Simulation summary

clean Cu(111), surface Cu atom (bonded to 9 Cu, and to C and Al of the adsorbate; 0.2 Å above the adsorbate-free surface's top heavy atom) beside intact adsorbed AlMe3, adsorbed at a surface density of 1.14 × 10¹⁴ per cm² by RPBE ΔSCF on r2SCAN+rVV10 geometries (remark: its lab check passed, but had no case like this) => BE(Cu 2p3/2) relative to the Fermi edge with single-line experimental calibration 932.79 eV, copper 2p3/2 core-electron binding energy shift (ΔCEBE) from the same level in the substrate -0.02 eV